DFT results

r2SCAN+rVV10 run on RhSn3 (#64) finished: shear modulus of elasticity = 51 GPa, E-modulus = 130 GPa
r²SCAN run on GaSiAsSe (R3m) finished: shear modulus of elasticity = 18 GPa, E-modulus = 43 GPa
r²SCAN run on TiWRe2 (#225) finished: shear modulus of elasticity = 159 GPa, E-modulus = 407 GPa
r2SCAN+U run on KNaMo2O4 (#12) finished: shear modulus of elasticity = 57 GPa, E-modulus = 145 GPa